{"formula": "La3Cu7Pd2", "sg": "#166", "xc": "hybrid DFT (HSE06)", "calculated band gap [eV]": 0.00}